wurtzite BeO (P63mc), C on Be's site, charge -4, C relaxed off the site, like an interstitial beside a vacancy | HSE | on-site IFC of C (softest axis): 19.8 eV/Å² | middle eigenvalue of the on-site force-constant matrix of C: 33.3 eV/Å² | maximum principal value of the onsite force-constant tensor Φii of the carbon atom: 50.1 eV/Å²
Al (Fm-3m), Ta on Al's site at the intrinsic stacking fault on (111), relative to its site in the bulk | RPBE on rescaled r²SCAN geometries (VASP) (remark: not checked against measurements; the reference site may not be converged) | E_site at d = 1.2 Å from the fault center (hexagonal layer): -0.056 eV | segregation energy in a cubic-stacked layer 3.5 Å from the fault centre: 0.035 eV